- adsorbate-free CoSi2(111) cut to expose an intact Si-Co-Si sandwich layer, C atom (bonded to 2 H, C and Al, and to Co of the surface) of intact adsorbed AlEt3, adsorbed at a surface density of 0.91 × 10¹⁴ per cm²: r2SCAN+rVV10 (remark: at best metastable, as a reacted form is lower) shortest bond length C-H 1.09 Å, longest bond length C-H 1.12 Å, bond length C-C 1.54 Å, bond length C-Al 2.28 Å, bond length C-Co (to the surface) 2.17 Å, height above the adsorbate-free surface's top heavy atom 2.0 Å
- F + Bi system (two neutral atoms in free space), lowest state found, referenced to the free atoms: scalar-relativistic CCSD(T) (remark: not checked against measurements) interaction energy (0.35 Å apart) 3168.9 eV, interaction energy (0.4 Å apart) 2229.2 eV, interaction energy (0.45 Å apart) 1609.0 eV, interaction energy (0.5 Å apart) 1180.0 eV, interaction energy (0.6 Å apart) 659.1 eV, interaction energy (0.7 Å apart) 386.4 eV
- Al2SiO5 with an amorphous structure, reaction Si-O + HF → Si-F + H-O of one molecule with one Si-O bond, attack on Si with 4 O ligands, at one bond of length 1.58 Å selected for a low TS, leaving O attached to 1 Si and 1 Al at 142° relative to the bond: r2SCAN+rVV10 (remark: a learned potential made the glass; other bonds change too; the highest of 4 saddles; the H passes by way of another atom; the attacked bond doesn't fully break) zero-point correction to the transition-state energy (relative to the free gas and the empty glass) 0.10 eV
- 4H-silicon carbide (P63mc), H_i-B_Si complex, 4H polytype, charge 0, on the Si site with 4 C at 1.89 to 1.90 Å, atom: C with 1 H at 1.09 Å and 3 Si at 1.86 Å, 1.1 Å from the defect: r2SCAN ΔSCF (remark: such values missed their lab check; r2SCAN's shift here is over 25% off that measured for like bonds) initial-state part of the C 1s shift (relative to the same site in the perfect crystal) -0.02 eV, final-state (screening) part of the C 1s shift (relative to the same site in the perfect crystal) 0.09 eV
- slab model of the orthorhombic Pca21 HfO2 (101) surface (free-standing, 8 cation layers), polarization along the c axis, (1×2) surface cell, 1 O²⁻ added to the positive side and 1 removed from the negative side per 73 Å²: r2SCAN+rVV10 (remark: not checked against measurements) effective coordination number in cation layer 1 (counted from the polarization's positive face) 4.9, effective coordination number in cation layer 2 (counted from the polarization's positive face) 6.2, effective coordination number in cation layer 3 (counted from the polarization's positive face) 6.8, effective coordination number in cation layer 4 (counted from the polarization's positive face) 6.8, effective coordination number in cation layer 5 (counted from the polarization's positive face) 6.8, effective coordination number in cation layer 6 (counted from the polarization's positive face) 6.8
- otherwise uncovered Si(001)-2×1 surface, one Ge atom buried just below the reacting site, reaction Cl* + H* → HCl(g) (recombinative desorption) at the two atoms of one dimer (Si-Cl and Si-H), slab model with a 2.36 nm² lateral cell: r2SCAN+rVV10 (remark: this method missed its lab check on barriers; a lower path may exist; no saddle was found) activation barrier 2.94 eV, overall barrier (largest rise from any state to a later one, desorption included) 2.94 eV
- a-InGaZnO (In:Ga:Zn = 1:3:2), Zn atom (neighbours O at 1.88, 1.95, 2.03 and 2.05 Å; nearest metal Zn at 2.79 Å; 4.51 Å from the defect) at an O vacancy (charge +1; the missing O was bonded to 3 Ga; nearest metals Ga at 1.7 Å, Ga at 1.7 Å, Zn at 3.1 Å, Ga at 3.3 Å and Zn at 3.3 Å): LAK on r2SCAN geometries (remark: a learned potential made the glass; this form is never the stable one in HSE06) net s spin on the atom (in its PAW sphere) 0.002 electrons, net p spin on the atom (in its PAW sphere) 0.003 electrons, net d spin on the atom (in its PAW sphere) 0.003 electrons
- glassy InGaZnO4, In atom (bonded to 5 O; 3.13 Å from the defect) at interstitial H (charge -1; as H on metal; nearest metals Ga at 1.8 Å, In at 1.9 Å, Ga at 2.7 Å, Zn at 3.0 Å and In at 3.1 Å): LAK on r2SCAN geometries (remark: such values missed their lab check, which had only other elements; a learned potential made the glass; usually not the lowest form at this charge) quadrupole coupling C_Q of ¹¹⁵In -184 MHz
- amorphous SiO2 with 4.1 OH per nm², reaction O-H* + Mo(NtBu)2(NMe2)2 → O-Mo(NtBu)(NHtBu)(NMe2)2* (Mo(NtBu)2(NMe2)2 = bis(tert-butylimido)bis(dimethylamido)molybdenum), 1.45 nm² cell, gas at 10 Pa: transition-state theory on optB88-vdW//r2SCAN+rVV10 (remark: r2SCAN+rVV10 missed its lab check on sticking probabilities; a lower path may exist; one patch of a glass that a learned potential made; the adsorbed and transition states count from slightly different forms of the surface; the reference surface relaxed to a lower form; the slab has a lower form; with estimated vibrations) log10 of the rate constant of the reaction from the adsorbed state in s⁻¹ (250 °C) 9.2
- β-Si3N4(0001) with 6.0 NH2 and 6.0 NH per nm², band of the N-H stretch of weakly hydrogen-bonded NH bonded to two Si (one mode per cell) at the reacting site before the step N-H* + SiMe2(NMe2)2 → N-SiMe2(NMe2)* + HNMe2, 1.5 nm² cell: PBEsol (remark: not checked against measurements; rough, from few k-points) infrared intensity (per cell, summed over both in-plane directions) 430 km/mol
- N2 on Ir(211): rev-vdW-DF2 shortest bond from adsorbate N to surface Ir 1.93 Å, N-N bond length within the adsorbate 1.12 Å
- ZnCl2 adsorbed on the hydroxylated (10-10) surface of wurtzite ZnO carrying 3.0 terminal OH, 3.0 bridging OH and 3.0 H2O per nm², undissociated, 0.75 molecules/nm²: RPBE-D3//r2SCAN+rVV10 (remark: not checked against measurements; a bond of the surface opens) adsorption energy (negative if bound) -1.71 eV
- cubic Rh (rhodium metal) (Fm-3m), (111)[11-2] shear superimposed on a constant hydrostatic tensile stress of 2 GPa, other stress components relaxed, stress and strain relative to the hydrostatic state: PBEsol true shear stress (at 1.4% shear strain) 2.06 GPa, true shear stress (at 3.5% shear strain) 4.97 GPa, true shear stress (at 7% shear strain) 9.14 GPa, true shear stress (at 10.5% shear strain) 12.1 GPa, true shear stress (at 12.2% shear strain) 12.9 GPa, true shear stress (at 14% shear strain) 13.4 GPa
- EI fragmentation TiF3(NH2) + e⁻ → [NH2]⁺ + TiF3 + 2e⁻ (gas phase): ωB97M-V//ωB97X-D3(BJ) (remark: not checked against measurements) thermochemical threshold energy at 0 K 14.52 eV
- gaseous NbBr2⁺, triplet, cation of: niobium dibromide: B2GP-PLYP-D3(BJ)//ωB97X-D3(BJ) (remark: the singlet is spin-contaminated, so the true gap is probably about twice this) electronic energy of the singlet relative to the triplet 0.32 eV
- a-InGaZnO (In:Ga:Zn = 2:2:1), O atom (bonded to 2 In, 1 Ga and 1 Zn; 3.00 Å from the defect) at interstitial H (charge +1; as a hydroxyl; nearest metals Ga at 2.3 Å, Zn at 2.6 Å, Ga at 2.9 Å, In at 3.1 Å and Ga at 3.2 Å): r²SCAN (remark: not checked against measurements; a learned potential made the glass; includes a lasting rearrangement of the glass; without the cell's charged background, about 0.2 eV higher per unit of positive charge; with the core hole its sign may differ) initial-state O 1s binding-energy shift (relative to its element's mean in the defect-free film) 0.94 eV, initial-state O 1s binding-energy shift (relative to the same atom without the defect) -0.02 eV